crystal & space group & system & theory & remark & substitution energy [eV] \\
\hline
OsRbCsO4 & I-4 & Ca replacing Rb (CaRb), 1/4 substitution & PET-OMat-S+D3(BJ) (machine-learned potential) & - & -1.71 \\
Cu2Sb-type AlMnGe & - & Ti replacing Mn (TiMn), 1/8 substitution & TM & doubtful: it includes the strain energy of another functional's geometry & -0.13 \\
ordered In0.75Ga0.25As0.75Sb0.25 & Pm & Zn replacing In (ZnIn) (next to 2 As and 2 Sb), 1/12 substitution & SevenNet-l3i5 (machine-learned potential) & - & -0.27 \\
In3Sc2YN6 & Pmmm & P replacing N (PN) (next to 2 In and 4 Sc), 1/12 substitution & TM & doubtful: it includes the strain energy of another functional's geometry & 2.09 \\
ZnCd5S3Te3 & Cm & Ga replacing Cd (GaCd) (site 2 of 5), 1/15 substitution & DFT (PBEsol) & doubtful & 0.85 \\
C15 TaCo2 & Fd-3m & V substituting for Co, 1 in 16 & MACE-MPA-0 (machine-learned potential) & - & -0.15 \\
CuYSrSeTe2 & Cmcm & Hg replacing Cu (HgCu), 1/6 substitution & r2SCAN+rVV10 & - & 1.38 \\
stannite Cu2ZnGeSe4 & I-42m & Al substituting for Zn, 1 in 4 & PET-MAD-S 1.6 (machine-learned potential) & - & -0.06 \\